compound	symmetry	case	functional	remark	result
YAu2Si2	I4/mmm	on the lattice of YFe2Si2	PET-OMAD-S (machine-learned potential)	without LO-TO splitting	highest-frequency Γ mode without LO–TO splitting 732 cm^-1
YCoAl2	Cmcm	ε_[100] = +1%, uniaxial	r²SCAN+SOC	-	volume per atom 18 Å³/atom
KNaTa2O6	Fm-3m	biaxially strained by -3% in the (001) plane	DFT (r2SCAN)	-	volume per atom 12 Å³/atom
Y2ZrO3	I4/mmm	-	DFT (PBEsol)	doubtful	electronic DOS in a window of about ±0.2 eV centered on the Fermi energy 0.399 states/eV per atom
Hf3Mn2In	Cmmm	keeping the Hf3Ti2In lattice	DFT (PBEsol)	without LO-TO splitting	highest-frequency Γ mode without LO–TO splitting 167 cm^-1
Pb5SiC2	R3m	-	r²SCAN+rVV10	-	volume per atom 25 Å³/atom
Ba4PbTeSe4	I4/m	-	DFT (r2SCAN)	-	volume per atom 37 Å³/atom
In4GaPAs4	Imm2	ε_[010] = -1.6%, uniaxial	DFT (r2SCAN)	-	unit-cell parameter a 4.219 Å; b lattice parameter 4.160 Å; unit-cell parameter c 30.21 Å; mass density 5.384 g/cm³; average nearest-neighbour interatomic distance 2.564 Å; min. In–1NN distance 2.562 Å
TaTiSi	Fmmm	on the lattice of HfTiSi	DFT (r2SCAN)	-	electronic DOS in a window of about ±0.2 eV centered on the Fermi energy 0.682 states/eV per atom; free-carrier plasma energy averaged over all directions 3.465 eV; bulk resistivity × MFP, directional mean 14.88 10⁻¹⁶ Ω m²
Zr3C2N	P-3m1	-	DFT (PBEsol)	-	formation energy from the elements -1.3 eV atom⁻¹
beta-Al2TiO5	Cmcm	-2.4% uniaxial strain along [010]	B1WC	-	computed band gap 4.5 eV
In4AlAs3Sb2	Imm2	-	PET-OMat-S (machine-learned potential)	-	bulk elastic modulus 46 GPa